DFT results

Si(100)-(2×1) with two H atoms per dimer, one at each end, O atom (bonded to 2 Si of the surface) of reacted RuO4 (split into O2Ru (on Si) and 2 × O (on Si)), coverage 0.85 per nm² | HSE06 ΔSCF on r2SCAN+rVV10 geometries (remark: its lab check passed, but had no case like this; other products may be lower) | BE(O 1s) relative to E_vac of the surface prior to adsorption (single-line experimental calibration): 535.74 eV
α-quartz SiO2 in P3221, vacancy of Si next to interstitial Li, charge -2, spin 1/2, about C1 symmetry, nucleus: O with 1 Si at 1.59 Å and 1 Li at 1.86 Å, 2.32 Å from the atom with the most spin | PBEsol on HSE06 geometries (remark: HSE06, which gave the structure, may spread the hole too far) | ¹⁷O hyperfine coupling (A_xx + A_yy + A_zz)/3: -68.5 MHz | anisotropic part b of the ¹⁷O hyperfine interaction (A∥ = a_iso + 2b): -55.5 MHz | C_Q(¹⁷O): -6.15 MHz | ∫(ρ↑ − ρ↓) dV over the atom's Voronoi cell: 0.369 electrons
reaction MoO(acac)2* → MoO(acac)* + acac* on Mo(110), acac: acetylacetonate | r2SCAN+rVV10//rev-vdW-DF2 (remark: the same calculation in rev-vdW-DF2 missed its lab check; the barrier may be far too high, as the path may not begin at the reactant's lowest pose) | forward barrier E_a,fwd, referenced to the adsorbed reactant: 0.56 eV
amorphous InGaZnO4 quenched at 3 K/ps, In atom (with a share of the trapped electrons; neighbours O at 2.12, 2.23, 2.25 and 2.41 Å; nearest metal Zn at 2.58 Å; 1.67 Å from the defect) at an O vacancy (charge 0; the missing O was bonded to 1 In, 1 Ga and 1 Zn; nearest metals In at 1.7 Å, Zn at 2.0 Å, Ga at 2.1 Å, Zn at 2.8 Å and Ga at 3.1 Å) | LAK on r2SCAN geometries (remark: such values missed their lab check, which had only other elements; a learned potential made the glass; it may ionize in a larger cell; the sign means little, as η is near 1) | nuclear quadrupole interaction constant C_Q(¹¹⁵In): -344 MHz | η_Q: 0.90
amorphous Al2O3 film surface with an areal OH density of 7.2/nm², reaction Ru(tmm)(CO)3 → Ru(tmm)(CO)2* + CO (Ru(tmm)(CO)3 = tricarbonyl(trimethylenemethane)ruthenium) at a full inhibitor layer of bis(dimethylamino)dimethylsilane (bound by SiMe2(NMe2)2 + H* → SiC4H12N* + C2H7N; 1.8 per nm²), less one molecule per cell,, 1.11 nm² cell | HSE06-D3(BJ)//r2SCAN+rVV10 (remark: not checked against measurements; one patch of a glass that a learned potential made; the slab has a lower form) | energy change of reaction from isolated reactants to adsorbed products: 0.00 eV | net reaction energy with reactants and products at infinite separation: 0.38 eV
Ca-doped InGaZnO4 (R3m, 11.1% of Zn sites substituted, 1.4×10²¹ cm⁻³), crystal with Ga and Zn in separate layers, periodic array of neutral dopants, at the undoped r2SCAN lattice, no spin-orbit coupling | TASK on r2SCAN geometries (remark: not checked against measurements) | impurity potential seen by electrons 1.51 eV from E_C at a crystal momentum transfer of 0.73 Å⁻¹ (rms matrix element × V_cell): 30 eV Å³
a-In-Ga-O (cation ratio In:Ga = 2:1), In atom (bonded to 5 O and 1 H; to 6 O without the defect; 1.99 Å from the defect) at interstitial H (charge -1; as H on metal; nearest metals In at 1.9 Å, In at 2.0 Å, In at 2.4 Å, Ga at 2.7 Å and Ga at 3.2 Å) | r2SCAN (remark: such values missed their lab check, which had only other elements; a learned potential made the glass; usually not the lowest form at this charge) | nuclear quadrupole interaction constant C_Q(¹¹⁵In): 209 MHz | η_Q: 0.45
amorphous HfO2 with an initial OH density of 6.7 × 10¹⁴ cm⁻², after adsorbing 5.0 × 10¹⁴ HF cm⁻², removal of one surface atom as H2O(g), 1.20 nm² cell | rev-vdW-DF2//r2SCAN+rVV10 (remark: not checked against measurements; a rebuilt layer, which a real surface needn't reach; an upper bound; one patch of a glass that a learned potential made) | removal energy at the easiest site found, with any ligands taken from the surface: 0.72 eV
the first intermediate in the aqueous cleavage of the Si-N bond of Si(NH2)3-N(SiH3)2 (a cluster model of silicon nitride) by NH2OH (by its O), 3 further explicit waters, etchant at 1 mol/L, associative path; at this point: adduct | B3LYP-D4/C-PCM | Si(central)–N(leaving) bond length: 1.770 Å | Si–O distance to the incoming group: 1.776 Å | angle between the newly bound group and the leaving group at the reaction center: 92 degrees
NiSi in Pmmn, (101) top surface, current along [010], single crystal with fully diffuse surfaces, with the a axis shorter than b | r2SCAN + a Boltzmann size-effect model (remark: not checked against measurements; its bulk resistivity comes from a calculation that missed its lab check) | electrical resistivity at T = 295 K for a square cross-section interconnect line with 5 nm width: 42.1 μΩ cm | electrical resistivity at T = 295 K for a square cross-section interconnect line with 10 nm width: 26.3 μΩ cm | electrical resistivity at T = 295 K for a square cross-section interconnect line with 20 nm width: 18.2 μΩ cm
the gas-phase ion-pair formation e⁻ + SbHCl → SbH⁺ + Cl⁻ + e⁻ | ωB97M-V//ωB97X-D3(BJ) (remark: not checked against measurements) | thermodynamic energy threshold E_thr at 0 K: 8.15 eV
the reaction Al(CH3CH(CH2)CH3)3* → Al(CH3CH(CH2)CH3)2* + CH3CH(CH2)CH3* on Al/Ni-terminated NiAl(110) | RPBE//rev-vdW-DF2 | TS energy vs. gas-phase reactant: 0.86 eV
Rh(111) with adsorbed COH | r2SCAN+rVV10//rev-vdW-DF2 (remark: the same calculation in rev-vdW-DF2 missed its lab check; the slab's lower magnetic state isn't used) | reaction energy to form it from the gases CH4, H2O and H2: 0.90 eV
bare Ru(0001), reaction NH2* → NH* + H* (ligand's decomposition on a metal; following NH3 → NH2* + H), 1.01 nm² cell | rev-vdW-DF2//r2SCAN+rVV10 | forward reaction barrier, E_a,fwd: 0.67 eV | reverse barrier: 1.30 eV
removal of one chlorine atom from an isolated MoOClBr molecule to leave MoOBr | B2GP-PLYP-D3(BJ)//ωB97X-D3(BJ) (remark: not checked against measurements) | BDE(0 K): 4.46 eV
β-Si3N4, Si-on-N antisite defect complexed with an O interstitial defect (Si_N–O_i), in its lowest form at each charge | DD-r2SCAN (remark: not checked against measurements) | transition level (-1/-3) above E_v: 5.50 eV | linear pressure coefficient of ε(-1/-3) − E_VBM: -18 meV/GPa | pressure coefficient of the (-1/-3) transition level relative to the conduction band, as depth below the CBM: 32 meV/GPa
V_O+H complex in a-InZnO with In:Zn = 1:5, mean over sites | HSE06 (remark: a learned potential made the glass; not checked against measurements; in r2SCAN it would probably ionise first at some sites) | ΔE‡ of the lowest-barrier hop from H on metal to hydroxyl, defect charge +1: 1.34 eV
clean (100) surface of TiN, Mo atom (bonded to 2 O and 2 Cl, and to N of the surface) of intact adsorbed MoO2Cl2, coverage 0.86 per nm² | PBEsol ΔSCF on r2SCAN+rVV10 geometries (remark: its lab check passed, but had no case like this; its calibration, in a metal, may not carry over; less sure for a transition metal in a compound) | Mo 3d5/2 core-electron binding energy (CEBE) from E_F on a scale anchored to one measured line: 229.11 eV